Calculated properties

PBE predicts that Nb₂TaP₃ in Amm2 has a theoretical band gap of 0.00 eV.
BLYP gives an ultrathin sheet of Si a theoretical band gap of 0.00 eV.
Experimentally, unstrained In0.5Ga0.5P (phase not stated) has a band gap of 1.86 eV (lattice-matched to GaAs; varies with ordering). rev-vdW-DF2 predicts that chalcopyrite In₀.₅Ga₀.₅P (+3% (001) biaxial strain) has a theoretical band gap of 0.65 eV.
HSE06@PBE predicts that ordered AlTe₀.₅Se₀.₂₅S₀.₂₅ in P3m1 (lattice parameters set to Ga₄Te₂SeS values) has a theoretical band gap of 1.28 eV.